DFT results

We ran r2SCAN+rVV10 on the reaction Mo(MeCp)(CO)2(NO) → O* + C8H7MoNO2* (Mo(MeCp)(CO)2(NO) = dicarbonyl(methylcyclopentadienyl)(nitrosyl)molybdenum) on bare TiN(100) (1.16 nm² cell) and found that its d_TS(N–O) of the bond cleaved in the reaction is 1.73 angstrom, its lower limit on the imaginary-mode wavenumber at the TS is 445 cm^-1 and its zero-point vibrational energy (ZPVE) correction to the transition-state energy vs separated reactants is -0.06 eV.